crystal & space group & functional & formation energy [eV/atom] \\
\hline
VHfTaTe₆ & R3 & rev-vdW-DF2 & -0.5 \\